DFT results

According to DFT-PBEsol, rhombohedral RuAgF6 (R-3) (-2.4% uniaxial strain parallel to [0001]) has a volume of 14.7 Å³/atom.
At the r2SCAN+D3(BJ) level, orthorhombic N3Cl (Cmc21) (under an applied pressure of 4 GPa) shows a volume of 13.7 Å³/atom.